Calculated properties

Calculations on BaGa2Rh2 [Fddd] with r2SCAN yield a V/N of 22 Å3/atom.
With r2SCAN, we obtain for B2O6ScY [R-3] a κ_ph,a (300 K, r2SCAN BTE) of 9.33 W/(m K), a phonon thermal conductivity along b at 300 K from r²SCAN Boltzmann transport calculations of 9.33 W/(m K), a lattice thermal conductivity along the c axis at 300 K (BTE, r2SCAN) of 7.65 W/(m K), a phonon mean-free-path at a normalised accumulated thermal conductivity of 0.5 at 300 K (Peierls–Boltzmann equation, r²SCAN) of 35.2 nm, a direction-averaged phonon thermal conductivity of the isotopically pure crystal at 300 K from the Boltzmann transport equation with r2SCAN of 8.87 W/(m K) and a 4ph scattering rate Γ_4ph normalised by the total rate for heat-carrying modes at 300 K (BTE with r2SCAN force constants) of 4.3 %.